[DFT-PBEsol] Ga4AlSb5 in Cm, V_Ga× center (site 2 of 4), 30 atoms per supercell: mean outward shift of the defect site's first shell of neighbours = -0.341 Å, largest shift of a host atom = 0.401 Å
[PET-OMat-S (machine-learned potential)] In3Ga5P2As6 in C2, V_Ga× center (site 4 of 4), 32-atom simulation cell, with respect to the elemental phases: formation energy = 3.02 eV